DFT results

- intermediate of the gas-phase ligand exchange W((CH3)3CN)2(N(CH3)2)2 + BH3 → WH((CH3)3CN)2(N(CH3)2) + BH2N(CH3)2, singlet state, after bond formation but before bond cleavage: ωB97X-D3(BJ) B–N distance (bond formed in the reaction) 1.57 angstrom, Mayer bond index of the B-N bond that the reaction creates 0.74